Simulation summary

crystal	space group	method	formation energy per atom [eV/atom]
ScRuIrGa	F-43m, cubic	r²SCAN	-0.70
Rb5Pa3Te8	R-3m, rhombohedral	r2SCAN+rVV10	-1.19
Ti4BiSb	Cmmm	r²SCAN	-0.33
K2AsHF6	P1, triclinic	r²SCAN	-2.48
BaSr2Al2As4	C2/m, monoclinic	r2SCAN+rVV10	-1.06
NbV2Si	Cmcm, orthorhombic	r²SCAN	-0.44
Y7IrSe5	Cmc21	r2SCAN+rVV10	-1.74
ThPaN3	Pnma, orthorhombic	r²SCAN	-1.89
Sr3Pd7Al2	R-3m, rhombohedral	r²SCAN	-0.77
Ba2Ca3Si7	P-62m, hexagonal	r²SCAN	-0.53
LiCuIn2Se4	I-4	r2SCAN+rVV10	-0.78
Rb3Sc2InS6	C2/m, monoclinic	r2SCAN+rVV10	-1.71
CoIrAsO6	P-31c, trigonal	r2SCAN+U	-1.19
RbAlP2S7	C2	r2SCAN+rVV10	-0.77
CsMg3ZnP3	Pmm2, orthorhombic	r²SCAN	-0.72
SrPdPt2Ga2	P-3m1, trigonal	r²SCAN	-0.85
SrVO2(SeO3)F	Pbca, orthorhombic	r²SCAN	-2.40
LaRhAl2	Cmcm, orthorhombic	r²SCAN	-0.84
Mg2TaVO6	P21/m, monoclinic	r2SCAN+U	-2.93
Pb2Cd3(SeO3)4I2	P2/c, monoclinic	r²SCAN	-1.08
Y2Cr4Al3C3	C2/c, monoclinic	r²SCAN	-0.35
ZrFe4Ge2	Pnnm, orthorhombic	r²SCAN	-0.27
BaGaAl	P-6m2	r²SCAN	-0.44
Sc12Ni5Sn	Immm, orthorhombic	r²SCAN	-0.41
PbCd2MnO6	P21/c, monoclinic	r2SCAN+U	-1.40
AlPaGeO6	P-31c	r²SCAN	-3.02
CoNi3Al4	P4/mmm, tetragonal	r²SCAN	-0.64
CrNiP2	Pmc21, orthorhombic	r²SCAN	-0.49
Sr2UVS6	P-1, triclinic	r²SCAN	-1.82
BaLaCuRuO6	P1, triclinic	r²SCAN	-2.16
NiIn2	Fm-3m, cubic	r²SCAN	-0.19
Ag3ZnGa6	P-3m1, trigonal	r²SCAN	0.06